Q: What does RPBE ΔSCF on r²SCAN+rVV10 geometries give for a Si atom (in SiH3; bonded to 3 H, and to N of the surface) of the adsorbed product of the step Si2H6 → SiH3* + SiH3* on pristine TiN(100) (adsorbate coverage of 0.86 per nm²) (remark: not checked against measurements; the product may have lower forms)?
A: The work-function-corrected Si 2p3/2 BE shift (adsorbate-free surface Φ added) relative to Si bonded to 3 H and Si in gas-phase Si₂H₆ is -2.26 eV.